Computed values

Compound; Case; Functional; Remark; Upper-bound log10 k(p→∞) at 200 °C, with k in s⁻¹; Upper-bound log10 k(p→∞) at 300 °C, with k in s⁻¹; Upper-bound log10 k(p→∞) at 400 °C, with k in s⁻¹
gas-phase reaction InH2(OEt) → InH(OEt) + H; -; a collision-limit estimate on ωB97M-V//PBE0-D3(BJ); not checked against measurements; -16.0; -10.3; -6.3
gas-phase reaction Y(iPrCp)3 → Y(iPrCp)2 + iPrCp; -; a collision-limit estimate on ωB97M-V//PBE0-D3(BJ); not checked against measurements; -23.8; -15.9; -10.3
gas-phase reaction HfCl3(NHEt) → HfCl3 + NHEt; -; a collision-limit estimate on ωB97M-V//PBE0-D3(BJ); not checked against measurements; -27.9; -19.7; -14.0
gas-phase reaction Mo(OtBu)6 → Mo(OtBu)5 + OtBu; -; a collision-limit estimate on ωB97M(2)//PBE0-D3(BJ); not checked against measurements; -1.9; 2.1; 4.9
gas-phase reaction LuH3 → LuH2 + H; -; a collision-limit estimate on PBE0-D3(BJ); not checked against measurements; -15.3; -9.8; -5.9
the gas-phase reaction WCl5 → WCl4 + Cl; -; a collision-limit estimate on PBE0-D3(BJ); "not checked against measurements; spin-orbit coupling is treated only roughly"; -12.7; -7.6; -4.0
gas-phase reaction LaCl2(OtBu) → LaCl2 + OtBu; -; a collision-limit estimate on ωB97M-V//PBE0-D3(BJ); not checked against measurements; -37.1; -27.3; -20.4
gas-phase reaction Ru(PhEt)(chd) → Ru(chd) + PhEt; PhEt: ethylbenzene, chd: 1,3-cyclohexadiene; a collision-limit estimate on ωB97M(2)//PBE0-D3(BJ); "not checked against measurements; far from the other functionals"; -20.0; -13.1; -8.2
gas-phase reaction [LiEt]2 → 2 LiEt; -; a collision-limit estimate on ωB97M-V//PBE0-D3(BJ); not checked against measurements; -2.2; 1.4; 3.9
gas-phase reaction Hf(NMe2)3(OiPr) → Hf(NMe2)2(OiPr) + NMe2; -; a collision-limit estimate on PBE0-D3(BJ); not checked against measurements; -20.9; -13.7; -8.7
the gas-phase reaction As(NMe2) → As + NMe2; -; a collision-limit estimate on CCSD(T)//PBE0-D3(BJ); "not checked against measurements; a ground state's spin is unsure"; -5.5; -1.6; 1.2
gas-phase reaction Ta(SiCl3)Cl4 → TaCl4 + SiCl3; -; a collision-limit estimate on CCSD(T)//PBE0-D3(BJ); not checked against measurements; -1.8; 2.0; 4.5
the gas-phase reaction MoF5(NMe2) → MoF5 + NMe2; -; a collision-limit estimate on ωB97M(2)//PBE0-D3(BJ); not checked against measurements; -3.8; 0.4; 3.3
gas-phase reaction SnCl3(OMe) → SnCl2(OMe) + Cl; -; a collision-limit estimate on ωB97M-V//PBE0-D3(BJ); not checked against measurements; -21.5; -14.8; -10.0
gas-phase reaction SnH3(NHMe) → SnH3 + NHMe; -; a collision-limit estimate on PBE0-D3(BJ); not checked against measurements; -10.9; -5.9; -2.4
gas-phase reaction CuCp(PF3) → CuCp + PF3; -; a collision-limit estimate on r2SCAN-D4//PBE0-D3(BJ); not checked against measurements; -6.7; -2.2; 1.0
gas-phase reaction CdBr → Cd + Br; -; a collision-limit estimate on ωB97M(2)//PBE0-D3(BJ); not checked against measurements; -2.5; 0.3; 2.3
gas-phase reaction CuI → Cu + I; -; a collision-limit estimate on ωB97M-V//PBE0-D3(BJ); not checked against measurements; -15.2; -10.0; -6.4
the gas-phase reaction PtCpMe3 → PtMe3 + Cp; -; a collision-limit estimate on ωB97M(2)//PBE0-D3(BJ); "not checked against measurements; far from the other functionals"; -17.0; -10.4; -5.8
gas-phase reaction InMe3(py) → InMe3 + pyridine; py: pyridine; a collision-limit estimate on ωB97M-V//PBE0-D3(BJ); not checked against measurements; 10.1; 11.4; 12.4
gas-phase reaction [Cd(OtBu)2]2 → 2 Cd(OtBu)2; -; a collision-limit estimate on PBE0-D3(BJ); not checked against measurements; 3.0; 6.1; 8.3
the gas-phase reaction [ZnHBr]2 → 2 ZnHBr; -; a collision-limit estimate on r2SCAN-D4//PBE0-D3(BJ); not checked against measurements; 8.3; 9.7; 10.7
gas-phase reaction MoF5 → MoF4 + F; -; a collision-limit estimate on ωB97M-V//PBE0-D3(BJ); not checked against measurements; -25.5; -18.1; -12.9
gas-phase reaction SnMe3(Me-amd) → SnMe2(Me-amd) + Me; Me-amd: N,N'-dimethylacetamidinato; a collision-limit estimate on CCSD(T)//PBE0-D3(BJ); not checked against measurements; -12.5; -7.0; -3.1